Q: What does DFT (r2SCAN) give for a (110)-oriented Ta8Sn surface in I4/mmm, No. 139 (13.9 Å thick film)?
A: The surface energy γ is 3.01 J/m2.